Simulation summary

## BaPd5As2 (Immm)
r2SCAN meta-GGA results
As quadrupolar coupling constant CQ (absolute value): 94.6 MHz
highest pure quadrupole resonance frequency of arsenic: 51.8 MHz